DFT results

Formula & Symmetry & Case & Functional & Remark & Result \\
\hline
TaCu2Al3 & P4/mmm & - & vdW-DF2 & without LO-TO splitting & highest Γ-point phonon frequency 282 cm^-1 \\
As4SeS3Br4 & Cm & - & HSE06+D3 & - & crystal density 3.976 g/cm3; mean nearest-neighbor separation 2.396 Å; unit-cell edge length a 12.48 Å; unit-cell parameter b 7.616 Å; length of lattice vector c 9.330 Å; cell angle beta (conventional cell) 131.6 deg \\
InAuCu$_2$ & P4/mmm & - & HISS & - & c$_{13}$ 107.3 GPa; c$_{33}$ 131.1 GPa; c$_{44}$ 73.18 GPa; VRH Poisson's ratio 0.342; speed of sound (longitudinal, polycrystalline) 3.853 km s⁻¹; speed of sound (shear waves, polycrystal) 1.891 km s⁻¹ \\
YOBr & R-3m & - & DFT-LDA & - & calculated E$_{gap}$ 3.4 eV \\
Be$_2$SrN$_2$ & I4/mcm & - & mBEEF & - & calculated minimum vertical band gap 2.638 eV \\
ordered Zn$_{0.5}$Hg$_{0.5}$Se & P3m1 & constrained to the CdHgSe$_2$ lattice & DFT (PBEsol) & - & calculated E$_{gap}$ 0.0 eV \\
MgBeSn2P4 & I-4 & - & MS1 & - & formation energy -0.3 eV per atom \\
Sr$_2$Ba$_4$Te$_5$S & Cm & - & DFT (PBEsol) & - & average volume per atom 38 Å^3/atom \\
Pt$_3$YP & P4mm & biaxially strained by -3% in the (001) plane & r2SCAN meta-GGA & - & average volume per atom 17 Å^3/atom \\
ordered YZrIr$_2$Al$_{0.5}$Ga$_{0.5}$ & C222 & - & r2SCAN meta-GGA & - & average volume per atom 20 Å^3/atom \\
Al$_6$As$_5$Sb & P-4m2 & - & DFT (PBEsol) & doubtful & CBM effective mass 0.26 m0 \\
1T-HfS2 & P-3m1 & - & r2SCAN+rVV10 & - & average volume per atom 22 Å^3/atom \\